Computed values

PBE0-D3(BJ)//ωB97X-D3(BJ) gives the insertion reaction AlH(CH3)2 + SiHCl → AlH(SiHClCH3)(CH3) in the gas phase (remark: an atom bridges the metal and another atom in the product) a reaction enthalpy at 298 K of -207.6 kJ/mol.
HSE06 on r2SCAN+rVV10 geometries predicts that Zn/Zr co-substituted wurtzite AlN with cation-site fractions of 16.7% Zn and 16.7% Zr ((0001) epitaxial film, 0% biaxial strain, alloy modeled by one Al32Zn8Zr8N48 SQS, polarization reversal of 48 formula units along the lowest path found without constraints) (remark: not checked against measurements) has a switching barrier of 71.1 meV per formula unit.
PBE0-D3(BJ)/SMD//B3LYP-D4 with 12 explicit outer waters gives the acid dissociation [Mg(C2O4)(H2O)4] ⇌ [Mg(C2O4)(OH)(H2O)3]⁻ + H⁺ in water (ligand, in any protonation state: oxalate) (remark: the same calculation in ωB97M-V/SMD missed its lab check; the method's mean absolute error on like measurements is 2.2 log units) a pKa at 25 °C of 10.0.
PBEsol on r2SCAN geometries gives an extra Co atom in phosphosilicate glass with one P to eight Si (charge +3, Fermi level at mid-gap, mean over cells' lowest sites) (remark: not checked against measurements; the glass is a bond-switching model; charge or spin leaves the guest in some cells; an electronic state is unsure) a solution energy (against bulk Co) of 8.03 eV and a solution energy (against a free Co atom) of 2.21 eV.
r2SCAN ΔSCF on r2SCAN+rVV10 geometries gives a C atom (bonded to O and Co, and to N of the surface; one of 2 alike) of intact adsorbed dicobalt hexacarbonyl tert-butylacetylene on bare (0001) β-Si3N4 (adsorbed at an areal density of 0.67/nm²) (remark: not checked against measurements; the surface is metastable, as it has a lower form; partly dissociated, with a bond stretched by over 18%; at best metastable, as a reacted form is lower; a bond of the surface opens) an initial-state part of the C 1s shift (relative to C bonded to O and Co in gaseous CCTBA, a mean over 6 such atoms) of 0.82 eV.
r2SCAN on r2SCAN+rVV10 geometries predicts that the reaction As-Se + H2 → As-H + H-Se of one molecule with one As-Se bond in As2Se3 in non-crystalline form (for one 2.67 Å As–Se bond chosen for its low-energy transition state, attacked As coordinated by 3 Se, leaving Se by 2 As, As–Se–As angle 108°) (remark: barely checked against measurements; a learned potential made the glass; probably about 0.2 eV too low, to judge by coupled cluster on molecules) has a transition-state energy (relative to the free gas and the empty glass) of 1.27 eV and an activation barrier (from the molecule's lowest state beside the bond) of 0.88 eV.
ωB97M-V//r2SCAN+rVV10 gives the reaction Cu(CF3COO)* → Cu vacancy + Cu(CF3COO)(g) at a top Cu atom (originally bonded to 3 Cl) on (110) surface of CuCl (surface unit cell of 1.60 nm²) (remark: not checked against measurements; the whole slab distorted, so it may not be the real surface) a desorption energy of the etch product of 2.42 eV.
r2SCAN gives Nb on Pb's site in tetragonal PbTiO3 (P4mm) (remark: the spin is unsure) a unpaired electrons (charge +3) of 0.0, a unpaired electrons (charge +2) of 1 and a local moment on the Nb atom (charge +2, in its PAW sphere) of 0.77 μB.
r2SCAN on r2SCAN+rVV10 geometries gives the adsorbed product of the step O-GaMe2* + H2O → O-GaMe(OH)* + CH4 (earlier: GaMe3 binds at O-H and loses Me as CH4) on hydroxylated rutile SnO2(110), with 4.7 terminal OH and 4.7 bridging OH per nm² (coverage 0.78 per nm²) (remark: the product may have lower forms) a shift of the vacuum level by the adsorbate (relative to the adsorbate-free surface) of -0.16 eV.
optB86b-vdW gives a bilayer of ZrSSe (Se-Zr-S from the bottom) on ZrSSe (S-Zr-Se from the bottom) in AbC AbC stacking (registry given bottom first, anions in caps) (remark: not checked against measurements) a calculated band gap of 0.58 eV.
LAK on r2SCAN geometries predicts that an In atom (bonded to 5 O; 3.74 Å from the defect) at an O vacancy (charge 0; the missing O was bonded to 4 In; nearest metals In at 1.5 Å, In at 1.9 Å, In at 2.4 Å, In at 2.6 Å and In at 3.7 Å) in amorphous oxide with a metal composition of In:Ga:Zn = 10:1:1 (remark: such values missed their lab check, which had only other elements; a learned potential made the glass; includes a lasting rearrangement of the glass) has a quadrupole coupling C_Q of ¹¹⁵In of 161 MHz.
HSE06+D3(BJ) predicts that an N vacancy near the h-BN/monolayer WSe2 interface (1.9 Å into the h-BN from interface 1, at a site bonded to 3 B) (remark: one site in one model; this method missed its lab check) has an isotropic B-11 hyperfine coupling of the atom with the most spin (charge state 0) of 261.9 MHz.
optB88-vdW//rev-vdW-DF2 gives AlCl3 adsorbed on Al-terminated θ-CuAl2(001) precovered with 2.2 acac per nm² (1.83 nm² cell, acac: acetylacetonate) (remark: the same calculation in rev-vdW-DF2 missed its lab check on clean surfaces; the surface itself rearranges; the layer rearranges into a lower form than its reference) an adsorption energy (negative if bound) of -1.98 eV.
r2SCAN with half a core hole predicts that an O atom (of a hydroxyl; neighbours Zn at 2.02 Å (which has 4 O), Zn at 2.06 Å (5 O), Zn at 2.06 Å (4 O); H at 0.975 Å; 0.97 Å from the defect) at interstitial H (charge +1; as a hydroxyl; nearest metals Zn at 2.4 Å, Zn at 2.4 Å, Zn at 2.5 Å, Zn at 2.6 Å and Zn at 2.8 Å) in amorphous GaZnO_x (Ga/Zn = 1/5) (1 eV smearing, energy calibration from the experimental ZnO peak position) (remark: not checked against measurements; a learned potential made the glass; includes a lasting rearrangement of the glass) has a peak cross-section of the O K-edge absorption (1st of 2 peaks) of 1.68 Mb and a peak cross-section of the O K-edge absorption (2nd of 2 peaks) of 0.56 Mb.
RPBE on r2SCAN+rVV10 geometries gives the Ta(110)/w-Ga0.67Sc0.33N(0001)/Ta(110) capacitor in short circuit (8 cation layers, ordered zigzag-chain alloy, bcc Ta electrodes lattice-matched to the film, monodomain) (remark: the same calculation in HSE06 missed its lab check; the electrode is strained by up to 6.4%; an interface reacted; rough, as the potential in the film isn't linear) an electron barrier (interface that the polarization points away from) of 1.12 eV, an electron barrier (interface that the polarization points toward) of 1.00 eV, a hole barrier (interface that the polarization points away from) of 2.00 eV and a hole barrier (interface that the polarization points toward) of 2.12 eV.
r2SCAN predicts that a Ge atom occupying a Hf lattice site in HfZrO4 (Pc, #7) (overall spin moment 0 μB when the defect charge is 0, 1 μB when it is -1) (remark: one charge is never the lowest (negative U); one vibration describes it poorly; the host also self-traps holes; such barriers missed their lab check, and real ones can be far lower) has a classical capture barrier from the configuration-coordinate curves (hole capture at charge -1) of 1.29 eV.
r2SCAN molecular dynamics predicts that one impact of a neutral 25 eV Ar atom on hydroxylated monoclinic HfO2(-111), with 2.3 terminal OH and 2.3 bridging OH per nm², after 4.6 exchanges per nm² of OH for Cl (incident along the normal, aimed at a point 0.1 Å from the highest Hf atom, on a line that passes 1.97 Å from Cl 1.2 Å above the top and 0.10 Å from Hf 0.3 Å below the top, slab at 0 K, at the moment of the greatest force on the projectile) (remark: the total energy wasn't well conserved; one trajectory, not a mean) has a kinetic energy of the projectile of 1.91 eV.
r2SCAN+rVV10 predicts that Na/In co-substituted wurtzite ZnO with cation-site fractions of 16.7% Na and 16.7% In (0 GPa, one Zn32Na8In8O48 quasirandom supercell, spatially uniform +P to −P switching through P6_3/mmc) (remark: this method missed its lab check; real films switch at far lower fields) has an intrinsic coercive field from the path's steepest slope (forward) of 5.5 MV/cm and an intrinsic coercive field from the path's steepest slope (backward) of 5.4 MV/cm.
PW6B95-D3(BJ)//ωB97X-D3(BJ) gives the product complex of the vapor-phase ligand redistribution GeH2(CH3)2 + Al(CH3)3 → GeH(CH3)3 + AlH(CH3)2 (singlet state) (remark: not checked against measurements) an enthalpy at 298 K relative to the separated reactants of -22.2 kJ/mol.
ωB97M-V/SMD//B3LYP-D4 predicts that the first transition state in the aqueous oxidation of the Ge-Ge bond of Ge(OGeH3)3-GeH3 (a cluster model of germanium under its native oxide) by HO2⁻ (3 further explicit waters, etchant at 1 mol/L, multistep oxidation; at this point: Ge-O forms) has a Ge-Ge Wiberg bond order (bond to the leaving group) of 0.91, an intrinsic atomic orbital charge on the central Ge of 1.29 e, an intrinsic atomic orbital charge on the leaving Ge of 0.28 e and a Ge-O Wiberg bond order (forming bond) of 0.13.
ωB97M-V/SMD//B3LYP-D4 predicts that the aqueous oxidation of the Ge-Ge bond of Ge(OGeH3)2(GeH3)-GeH3 (a cluster model of germanium under its native oxide) by H2O2 (3 further explicit waters, etchant at 1 mol/L, multistep oxidation) (remark: this method missed its lab check) has an electronic energy of the reactant complex relative to the separated reactants of -51.7 kJ/mol, an electronic energy of the first transition state relative to the separated reactants (Ge-O forms and 2 H transfers) of 22.5 kJ/mol, an electronic energy of the intermediate relative to the separated reactants (adduct) of 15.1 kJ/mol, an electronic energy of the second transition state relative to the separated reactants (Ge-O forms, Ge-Ge breaks and O-O breaks) of 66.6 kJ/mol and an electronic energy of the product complex relative to the separated reactants of -434.8 kJ/mol.
PBEsol on r2SCAN geometries predicts that an Ta atom occupying an W site in amorphous Ta40W35Si25 (sample mean, one value per site) (remark: not checked against measurements; a learned potential made the glass; only 2 sites gave a value) has a substitution energy (against bulk Ta and bulk W) of -0.26 eV.
HISS gives a Si dangling bond (backed by two Si and one O) with added F near the interface of SiO2 on Si0.75Ge0.25(001) strained to Si (distance from interface 2 into the Si0.75Ge0.25: 0.8 Å) (remark: one site in one model; the site was built around H, so may be tight; a lower structure may be missing; not checked against measurements) a binding energy (positive if bound) relative to a free F atom (charge 0 before and after) of 5.74 eV, a binding energy (positive if bound) relative to a free F atom (Fermi level at the VBM of Si0.75Ge0.25) of 5.31 eV, a binding energy (positive if bound) relative to a free F atom (Fermi level at mid-gap of Si0.75Ge0.25) of 5.74 eV and a binding energy (positive if bound) relative to a free F atom (Fermi level at the CBM of Si0.75Ge0.25) of 5.74 eV.
r2SCAN gives AlSb (space group F-43m) doped with 5.4×10²⁰ cm⁻³ Ge occupying 3.12% of the Al sublattice (host at its undoped r2SCAN+rVV10 lattice constants, with regularly spaced neutral dopants) (remark: not checked against measurements) a mean linear lattice strain if the cell were freed of 0.072 %, a linear lattice strain per dopant density of 1.35 Å³ and a calculated change in the band gap from the dopants' lattice strain alone of 0.003 eV.